Simulation summary

## CaPb3Se4 (Cmmm)
PET-MAD-S 1.6 (machine-learned potential) results
formation energy from the elements: -1.08 eV atom⁻¹

## CrB-type ScSi (Cmcm)
GGA-PBEsol results
volume per atom: 17.6 Å3/atom

## Nb3N2 (R-3c, rhombohedral)
HSE results
remark: without LO-TO splitting
highest Γ-point phonon frequency: 612 1/cm

## GaSb3Se4Te2 (R3m, rhombohedral), -0.8% biaxial strain in the (0001) plane
r2SCAN+rVV10 results
average DOS within approximately ±0.2 eV of the Fermi level: 0.068 states/eV per atom
E(ε) − E(0): 1.054 meV/atom
average in-plane stress (tensile positive): -0.747 GPa

## Nb5Au (P4/mmm)
r²SCAN results
volume per atom: 17.9 Å3/atom

## KGaGeSeS3 (P1, triclinic)
GGA-PBEsol results
directionally averaged hole effective mass (harmonic mean): 1.874 m_e
isotropic shear modulus μ (Hill approximation): 11.99 GPa
Hill-averaged Young's modulus: 30.34 GPa
frequency of the highest optical mode at Γ in the computed cell: 379.2 1/cm
mixing enthalpy with respect to I-4 KGaGeS4 and I-4 KGaGeSe4: 2.511 meV/atom
ν_VRH: 0.266

## Ag2HgGeS2Te2 (C2), -3% uniaxial strain along [010]
r²SCAN results
maximum first-shell bond length around tellurium: 2.835 Å
mean ε_trans: 1.242 %

## OsHI6 (C2/m, monoclinic), at 2 GPa
r2SCAN+D3(BJ) results
volume per atom: 29.0 Å3/atom